First-principles data

Calculations on C on Si's site next to interstitial C in 4H-SiC (P63mc) (4H polytype, charge -1, spin 1/2, on the quasi-cubic site of Si, about Cs symmetry, nucleus: C with 3 C at 1.43 to 1.58 Å, part of the defect, 1.43 Å from the atom with the most spin) with r2SCAN on HSE06 geometries (remark: in a test radical the isotropic part was over 25% off the all-electron value) yield a carbon-13 contact hyperfine coupling of -16.4 MHz and an anisotropic ¹³C HFC A_aniso (A∥ = A_iso + 2A_aniso) of -0.92 MHz. Calculations on Bi at a substitutional site paired with C at a substitutional site (Bi_Si–C_Si) in Si-I (charge 0, spin 1/2, about C3v symmetry, nucleus: C with 3 Si at 1.93 Å and 1 Bi at 2.60 Å, part of the defect and with the most spin) with r2SCAN on HSE06 geometries (remark: in a test radical the isotropic part was over 25% off the all-electron value) yield a carbon-13 contact hyperfine coupling of 134 MHz and an anisotropic ¹³C HFC A_aniso (A∥ = A_iso + 2A_aniso) of 27.0 MHz. With hybrid DFT (HSE06), we obtain for Ge at a substitutional site paired with O at a substitutional site (Ge_C–O_C) in diamond (C) (charge +1, spin 1/2, about Cs symmetry, nucleus: C with 4 C at 1.53 to 1.55 Å, 2.32 Å from the atom with the most spin, mean of 2 alike) a carbon-13 contact hyperfine coupling of 41.5 MHz, an anisotropic ¹³C HFC A_aniso (A∥ = A_iso + 2A_aniso) of 5.14 MHz, a Voronoi atomic spin population ρ of 0.042 electrons, a s-projected spin magnetization within the atom's PAW sphere of 0.006 electrons and a PAW-sphere p spin population of the atom of 0.024 electrons. Calculations on a C atom occupying a B lattice site paired with a vacant B site (C_B–Va_B) in BN (F-43m) (charge 0, spin 1, about Cs symmetry, nucleus: C with 4 N at 1.40 to 1.53 Å, part of the defect, 4.04 Å from the atom with the most spin) with hybrid DFT (HSE06) yield a carbon-13 contact hyperfine coupling of -0.14 MHz, an anisotropic ¹³C HFC A_aniso (A∥ = A_iso + 2A_aniso) of 0.39 MHz and a Voronoi atomic spin population ρ of 0.000 electrons. Calculations on a C atom occupying an O lattice site paired with a C atom occupying an O lattice site (C_O–C_O) in o-HfO2 (Pca21) (charge -1, spin 1/2, on the O site with 4 Hf at a mean 2.18 Å and the O site with 4 Hf at a mean 2.18 Å, about C1 symmetry, nucleus: C with 1 C at 1.48 Å and 4 Hf at 2.18 to 2.52 Å, part of the defect and with the most spin) with PBEsol on HSE06 geometries (remark: the electron may be partly the host's own) yield a carbon-13 contact hyperfine coupling of 21.2 MHz, an anisotropic ¹³C HFC A_aniso (A∥ = A_iso + 2A_aniso) of 32.7 MHz and a Voronoi atomic spin population ρ of 0.365 electrons.